NbIrP (P-62m) by GGA-PBEsol → volume 14.3 Å³/atom